Calculated properties

Within r2SCAN, trigonal HfZrBiAs (No. 164) is found to have an average QTAIM charge of Hf of 1.56 e, an average QTAIM charge of Zr of 1.52 e, an average QTAIM charge of Bi of -1.23 e and an average QTAIM charge of As of -1.85 e.